Computed values

r2SCAN+SOC predicts that SnTe2 (tin ditelluride) in Pnnm has an electronic DOS in a window of about ±0.2 eV centered on the Fermi energy of 0.256 states/eV per atom. HSE06 gives W4Mo3 in R-3m an electronic DOS in a window of about ±0.2 eV centered on the Fermi energy of 0.362 states/eV per atom. PBEsol predicts that ordered In0.5Al0.5Sn in P4/mmm has an electronic DOS in a window of about ±0.2 eV centered on the Fermi energy of 0.450 states/eV per atom, an avg. Fermi velocity vF of 11.52 10⁵ m/s, a Drude plasma energy ħω_p averaged over directions of 9.760 eV, a ħω_p,ab of 10.40 eV, a c-axis Drude plasma frequency of 8.334 eV and an orientation-averaged ρλ product of 7.240 10⁻¹⁶ Ω m². PBEsol predicts that Y2Mn4SnSi3 in Amm2 has an electronic DOS in a window of about ±0.2 eV centered on the Fermi energy of 0.623 states/eV per atom, a spin polarization near the Fermi level of -20.04 % and a max. atomic spin moment ms of 1.867 μ_B. r²SCAN predicts that RuCoPbO6 in P312 (at a pressure of 8 GPa) has an electronic DOS in a window of about ±0.2 eV centered on the Fermi energy of 0.320 states/eV per atom, a spin polarization near the Fermi level of -13.57 % and a max. atomic spin moment ms of 1.563 μ_B. LDA gives TaO (tantalum(II) oxide) in P4/nmm an electronic DOS in a window of about ±0.2 eV centered on the Fermi energy of 0.636 states/eV per atom and an avg. Fermi velocity vF of 3.832 10⁵ m/s. LDA predicts that Zr2Nb2Zn in I4/mmm has an electronic DOS in a window of about ±0.2 eV centered on the Fermi energy of 1.059 states/eV per atom. r²SCAN predicts that Sr2SnPbSi in Pm has an electronic DOS in a window of about ±0.2 eV centered on the Fermi energy of 0.343 states/eV per atom. HSEsol gives Y2PdNiAl4 in Amm2 (at the lattice parameters of Y2PdAuAl4) an electronic DOS in a window of about ±0.2 eV centered on the Fermi energy of 0.426 states/eV per atom. PBEsol predicts that Au2AgNiIn2 in C2 (+3% biaxial strain in the (010) plane) has an electronic DOS in a window of about ±0.2 eV centered on the Fermi energy of 0.439 states/eV per atom, a strain energy Es of 11.45 meV atom⁻¹ and an avg. in-plane stress (+ = tension) of 2.822 GPa. LDA gives Cr2InB in P63/mmc an electronic DOS in a window of about ±0.2 eV centered on the Fermi energy of 1.025 states/eV per atom, a max. atomic spin moment ms of 0.000 μ_B and a spin polarization near the Fermi level of 5.80 %. PBEsol+SOC predicts that Cu3Ge (tricopper germanide) in Pm-3m has an electronic DOS in a window of about ±0.2 eV centered on the Fermi energy of 0.323 states/eV per atom and an avg. Fermi velocity vF of 9.628 10⁵ m/s. r²SCAN gives SnSb (tin antimonide) in R3m (at the lattice parameters of BiSb) an electronic DOS in a window of about ±0.2 eV centered on the Fermi energy of 0.518 states/eV per atom and an avg. Fermi velocity vF of 8.840 10⁵ m/s. HSE06 gives PtCoO2 delafossite (at a pressure of 10 GPa) an electronic DOS in a window of about ±0.2 eV centered on the Fermi energy of 0.061 states/eV per atom. r²SCAN predicts that NaRhF6 in R-3 ((0001)-plane biaxial strain: -0.8%) has an electronic DOS in a window of about ±0.2 eV centered on the Fermi energy of 0.685 states/eV per atom, a spin polarization near the Fermi level of -100 % and a max. atomic spin moment ms of 1.099 μ_B. r2SCAN+rVV10+SOC gives RuCu2Al3 in P4/mmm an electronic DOS in a window of about ±0.2 eV centered on the Fermi energy of 0.177 states/eV per atom. r2SCAN-L gives AlTiPt6 in P4/mmm (on the lattice of MgTiPt6) an electronic DOS in a window of about ±0.2 eV centered on the Fermi energy of 0.541 states/eV per atom. PBEsol predicts that HgSn4SeTe4 in I4mm (at the lattice parameters of PbSn4SeTe4) (remark: doubtful) has an electronic DOS in a window of about ±0.2 eV centered on the Fermi energy of 0.309 states/eV per atom. r²SCAN predicts that W2Mo4RuCu in Pmmm has an electronic DOS in a window of about ±0.2 eV centered on the Fermi energy of 1.052 states/eV per atom. r²SCAN gives V2RhC in R-3m an electronic DOS in a window of about ±0.2 eV centered on the Fermi energy of 0.759 states/eV per atom, an avg. Fermi velocity vF of 3.430 10⁵ m/s, a Drude plasma energy ħω_p averaged over directions of 5.187 eV, a ħω_p,ab of 6.046 eV, a c-axis Drude plasma frequency of 2.759 eV and an orientation-averaged ρλ product of 7.580 10⁻¹⁶ Ω m². HSE06+D3(BJ) gives Hf2TaSe3Te3 in P3m1 (-3% biaxial strain in the (0001) plane) an electronic DOS in a window of about ±0.2 eV centered on the Fermi energy of 0.354 states/eV per atom, a strain energy Es of 19.57 meV atom⁻¹ and an avg. in-plane stress (+ = tension) of -4.410 GPa. r²SCAN gives PtNi5 in P-6m2 ((0001) plane strained biaxially by +1.5%, remaining dimensions unchanged) an electronic DOS in a window of about ±0.2 eV centered on the Fermi energy of 1.375 states/eV per atom, a spin polarization near the Fermi level of -77.12 %, a max. atomic spin moment ms of 0.875 μ_B, a strain energy Es of 8.358 meV atom⁻¹ and an avg. in-plane stress (+ = tension) of 7.202 GPa. SCAN gives Ga2Sb in P63/mmc (+2.4% [0001] uniaxial strain) an electronic DOS in a window of about ±0.2 eV centered on the Fermi energy of 0.391 states/eV per atom and a longitudinal stress in uniaxial tension (+) or compression (−) of 0.495 GPa. r²SCAN gives ScAuCu in Cmcm an electronic DOS in a window of about ±0.2 eV centered on the Fermi energy of 0.487 states/eV per atom, a Drude plasma energy ħω_p averaged over directions of 4.550 eV and an orientation-averaged ρλ product of 14.62 10⁻¹⁶ Ω m².